Simulation summary

Crystal; Case; Method; Remark; Fermi level above the amorphous InGaZnO4 VBM at which charge states +1 and 0 have equal formation energy [eV]
an O vacancy near the interface of amorphous SiO2 on amorphous InGaZnO4; 3.1 Å into the amorphous InGaZnO4 from interface 2; TASK; "one site in one model; a metastable level in HSE06; the glass itself may hold the carrier; the same calculation in HSE06 missed its lab check"; 1.55